{"formula": "H₂Rb₂SSe", "sg": "#6", "xc": "WC", "remark": "doubtful: it includes the strain energy of another functional's geometry", "ΔE_f [eV per atom]": -0.73}
{"formula": "Mg₃Se₅Zn₂", "sg": "#12", "xc": "PBEsol", "softest optical mode frequency at q = 0 (negative if unstable) [1/cm]": 21.05}
{"formula": "C₂PSnTa₄", "sg": "#187", "xc": "MS-B86bl", "ΔE_f [eV per atom]": -0.56}
{"formula": "NiRhSc₂", "sg": "#123", "case": "constrained to the Sc₂RhPd lattice", "xc": "PBEsol", "softest optical mode frequency at q = 0 (negative if unstable) [1/cm]": 112.8}
{"formula": "Ag2In", "sg": "C2/c", "xc": "WC", "density of states N(E) averaged over approximately E_F ± 0.4 eV [states/eV per atom]": 0.274}
{"formula": "AcKPb₂Se₄", "sg": "#139", "xc": "PBEsol", "C13 [GPa]": 13.42, "C33 [GPa]": 102.9, "C44 [GPa]": 12.41, "polycrystalline Poisson's ratio ν (Hill average)": 0.284, "polycrystalline longitudinal sound velocity [km s⁻¹]": 3.386, "shear sound speed (polycrystalline) [km s⁻¹]": 1.861}
{"formula": "AcInTe₂", "sg": "#11", "xc": "r²SCAN", "remark": "without LO-TO splitting", "top zone-centre optical mode [1/cm]": 151}
{"formula": "Ag₃Se₄Ta", "sg": "#215", "xc": "optB88-vdW", "electron effective mass [m0]": 0.42}
{"formula": "thallic phosphate", "sg": "#82", "xc": "SG4", "softest optical mode frequency at q = 0 (negative if unstable) [1/cm]": 94.37}
{"formula": "AlAu₂Pd₂", "sg": "#139", "xc": "r²SCAN", "intrinsic resistivity at 300 K [μΩ-cm]": 6.5}
{"formula": "Cu3Au-type PbPt₃", "xc": "HSE06", "softest optical mode frequency at q = 0 (negative if unstable) [1/cm]": 84.40}
{"formula": "AgF₆PbRb", "sg": "#149", "xc": "r²SCAN", "remark": "without LO-TO splitting", "top zone-centre optical mode [1/cm]": 492}
{"formula": "AlGa2PO7", "sg": "Cm", "xc": "r²SCAN", "ΔE_f [eV per atom]": -2.49}
{"formula": "CaCdMg₂O₄", "sg": "#65", "case": "-3% equibiaxial strain in (001)", "xc": "PBEsol", "remark": "doubtful: two programs disagree under PBEsol", "static k value": 25.7}
{"formula": "AsCa₄P₁₁", "sg": "#1", "case": "-1% equibiaxial strain in (100)", "xc": "r²SCAN", "longest Ca bond length in the first coordination shell [Å]": 3.814, "out-of-plane strain ε_⊥ for the (100) orientation [%]": 0.543}
{"formula": "Ni6Te3Se", "sg": "R3", "xc": "PBEsol", "remark": "without LO-TO splitting", "top zone-centre optical mode [1/cm]": 277}